Computed values

reduced-density amorphous InGaZnO4 (ρ = 5.53 g cm⁻³), Ga atom (bonded to 5 O; to 6 O without the defect; 2.73 Å from the defect) at interstitial H (charge +1; as a hydroxyl; nearest metals Zn at 2.5 Å, Ga at 2.7 Å, In at 2.8 Å, Zn at 2.9 Å and Zn at 3.0 Å)
functional: LAK on r²SCAN geometries
remark: such values missed their lab check; a learned potential made the glass
⁷¹Ga quadrupole coupling constant (C_Q): -34.1 MHz